formula  case  functional  remark  result
zirconium ditelluride (ZrTe₂)  atomically thin sheet, two layers, turned 180°, Te over a deeper Te  DFT-LDA  -  average DOS within approximately ±0.2 eV of the Fermi level 0.346 states/eV per atom
HfSeTe  atomically thin sheet, two layers, parallel, Te over Se  PBE+rVV10L  -  average DOS within approximately ±0.2 eV of the Fermi level 0.218 states/eV per atom
NiSO  atomically thin sheet, two layers, turned 180°, O over O  DFT-LDA  -  average DOS within approximately ±0.2 eV of the Fermi level 0.409 states/eV per atom
niobium disulfide (NbS₂)  atomically thin sheet, two layers, turned 180°, S over S  GGA-PBE  -  average DOS within approximately ±0.2 eV of the Fermi level 0.563 states/eV per atom
tantalum disulfide (TaS₂)  atomically thin sheet  PBE+D3(BJ)  -  average DOS within approximately ±0.2 eV of the Fermi level 0.747 states/eV per atom
iron(II) bromide (FeBr₂)  atomically thin sheet, two layers, turned 180°, Br over Br  rev-vdW-DF2  -  average DOS within approximately ±0.2 eV of the Fermi level 0.936 states/eV per atom; degree of spin polarisation around EF -100 %; largest single-site spin moment (m_max) 3.451 Bohr magnetons; interlayer binding energy of the bilayer 0.163 J/m2
titanium diselenide (TiSe₂)  atomically thin sheet, two layers, turned 180°, Se over Ti  PBE+D3(BJ)  -  average DOS within approximately ±0.2 eV of the Fermi level 0.303 states/eV per atom; interlayer binding energy of the bilayer 0.487 J/m2
NbSSe  sheet, two layers, turned 180°, Se over S  GGA-PBE  -  average DOS within approximately ±0.2 eV of the Fermi level 0.900 states/eV per atom
vanadium ditelluride (VTe₂)  atomically thin sheet, two layers, parallel, Te over a deeper Te  PBE+D3(BJ)  -  average DOS within approximately ±0.2 eV of the Fermi level 0.672 states/eV per atom; degree of spin polarisation around EF -8.77 %; largest single-site spin moment (m_max) 0.635 Bohr magnetons; interlayer binding energy of the bilayer 0.589 J/m2
niobium diselenide (NbSe₂)  atomically thin sheet, two layers, turned 180°, Se over Nb  PBE+D3(BJ)  -  average DOS within approximately ±0.2 eV of the Fermi level 0.890 states/eV per atom; interlayer binding energy of the bilayer 0.544 J/m2
TaSe2  sheet, two layers, turned 180°, Se over a hollow  LDA (VWN)  -  average DOS within approximately ±0.2 eV of the Fermi level 0.793 states/eV per atom
PtTe  atomically thin sheet  r2SCAN meta-GGA  -  average DOS within approximately ±0.2 eV of the Fermi level 0.574 states/eV per atom
PtClBr  atomically thin sheet, two layers, parallel, Br over Br  DFT-LDA  -  average DOS within approximately ±0.2 eV of the Fermi level 1.803 states/eV per atom
TiSeTe  atomically thin sheet, two layers, turned 180°, Se over Te  PBE+D3(BJ)  -  average DOS within approximately ±0.2 eV of the Fermi level 0.428 states/eV per atom; interlayer binding energy of the bilayer 0.359 J/m2
TaSTe  atomically thin sheet, two layers, turned 180°, S over S  PW91  -  average DOS within approximately ±0.2 eV of the Fermi level 0.735 states/eV per atom
TaSSe  atomically thin sheet  r2SCAN meta-GGA  -  average DOS within approximately ±0.2 eV of the Fermi level 0.768 states/eV per atom
zinc thioaluminate (ZnAl₂S₄)  atomically thin sheet, two layers, parallel, S over Al  PBE+D3(BJ)  -  average DOS within approximately ±0.2 eV of the Fermi level 0.108 states/eV per atom; interlayer binding energy of the bilayer 0.747 J/m2
VSSe  atomically thin sheet, two layers, turned 180°, Se over Se  LDA (VWN)  -  average DOS within approximately ±0.2 eV of the Fermi level 0.850 states/eV per atom; largest single-site spin moment (m_max) 0.000 Bohr magnetons
PbTl2GeTe2  sheet, two layers, turned 180°, Te over Te  optB88-vdW  -  average DOS within approximately ±0.2 eV of the Fermi level 0.142 states/eV per atom; interlayer binding energy of the bilayer 0.208 J/m2
PbGeSe₂Te  atomically thin sheet  rVV10  -  average DOS within approximately ±0.2 eV of the Fermi level 0.833 states/eV per atom
zirconium monochloride (ZrCl)  atomically thin sheet, two layers, parallel, Cl over Cl  PBE+D3(BJ)  doubtful  average DOS within approximately ±0.2 eV of the Fermi level 0.244 states/eV per atom
indium(III) telluride (In₂Te₃)  atomically thin sheet, two layers, parallel, Te over Te  PBE+D3(BJ)  -  average DOS within approximately ±0.2 eV of the Fermi level 0.427 states/eV per atom; interlayer binding energy of the bilayer 0.240 J/m2
B₂S₂Te  atomically thin sheet, two layers, turned 180°, S over S  r2SCAN meta-GGA  -  average DOS within approximately ±0.2 eV of the Fermi level 0.258 states/eV per atom
In₂GaSe₄  atomically thin sheet, two layers, turned 180°, Se over Se  DFT-LDA  -  average DOS within approximately ±0.2 eV of the Fermi level 0.436 states/eV per atom